Simulation summary

Compound; Theory; Remark; Reaction energy (each species adsorbed separately) [eV]
reaction of adsorbed MoI with adsorbed H to give adsorbed Mo and adsorbed HI on the (321) surface of molybdenum; r²SCAN+rVV10//rev-vdW-DF2; this method puts whole depositions too far uphill; 2.85